a mean-field microkinetic model on RPBE//rev-vdW-DF2 (worse than guessing on published processes) gives three-step thermal ALD of W on the W(110) surface with sequential WCl6, NH3 and H2 exposures (doses: 10 Pa for 2 s then 100 Pa for 10 s then 100 Pa for 10 s, with 5 s purges) (remark: this model missed its lab check; depends on steps whose barriers are unknown; saturation is unsure, as dense layers rebuild the surface; no growth of W; that may be false, as this functional puts deposition too far uphill) a net per-cycle W growth at 200 °C of 0.00 atoms/nm² and a net per-cycle W growth at 400 °C of 0.097 atoms/nm².